Simulation summary

With PET-OMat-S (machine-learned potential), we obtain for GaAl6As5Sb2 in R3m, rhombohedral (+1.6% biaxial strain in the (0001) plane, other dimensions held) an E_strained − E_unstrained of 5.499 meV per atom and an average in-plane stress (σxx + σyy)/2 (tensile > 0) of 2.108 GPa.

Calculations on MnSbSe2I in C2/m, monoclinic (+4.5% biaxial strain in the (001) plane) with MACE-MPA-0 (machine-learned potential) yield an E_strained − E_unstrained of 16.16 meV per atom and an average in-plane stress (σxx + σyy)/2 (tensile > 0) of 1.848 GPa.

With PBE, we obtain for ordered Sn0.75Ge0.25O2 in C2/m, monoclinic (-4.5% uniaxial strain along [100]) an E_strained − E_unstrained of 9.558 meV per atom and a uniaxial tensile stress (negative in compression) of -5.500 GPa.

Calculations on Sr2NbTiO6 in P4/mmm, tetragonal (+1.6% uniaxial strain along [001], other dimensions held) with PET-MAD-S 1.6 (machine-learned potential) yield an E_strained − E_unstrained of 3.074 meV per atom and a uniaxial tensile stress (negative in compression) of 4.820 GPa.